First-principles data

Ac1 K1 S2 (space group R-3m) by r²SCAN+rVV10 -> computed least direct gap 3.30 eV, computed band gap with spin-orbit coupling 3.12 eV
CuFeRh4Se8 (space group F-43m) by HSE06 -> computed least direct gap 1.05 eV